Compound  Space group  Functional  ρph(77 K) from Ziman's formula (r2SCAN, with any SOC correction) [μΩ cm]
Zr2SiAsPo2  P-4m2  the Boltzmann equation for a metal (r2SCAN, scaled by Ziman's formula, with PBEsol's spin-orbit correction)  3.17
RbNa₃Hg₄ intermetallic  Pmma  the Boltzmann equation for a metal (r2SCAN, scaled by Ziman's formula, with PBEsol's spin-orbit correction)  12.36
CeNi₂Al intermetallic  P6₃/mmc  the Boltzmann equation for a metal (r2SCAN, scaled by Ziman's formula, with PBEsol's spin-orbit correction)  5.03
Y3CBi  Cmmm  the Boltzmann equation for a metal (r2SCAN, scaled by Ziman's formula, with PBEsol's spin-orbit correction)  10.67
Hf₄PdAg intermetallic  P4/mmm  the Boltzmann equation for a metal (r2SCAN, scaled by Ziman's formula, with PBEsol's spin-orbit correction)  7.25
Sc₄SbTe₄  C2/m  the Boltzmann equation for a metal (r2SCAN, scaled by Ziman's formula, with PBEsol's spin-orbit correction)  5.51
ZrCuSn₂ intermetallic  P4/nmm  the Boltzmann equation for a metal (r2SCAN, scaled by Ziman's formula, with PBEsol's spin-orbit correction)  5.90
A15 Mo₃Sn  Pm3̄n  the Boltzmann equation for a metal (r2SCAN, scaled by Ziman's formula, with PBEsol's spin-orbit correction)  2.38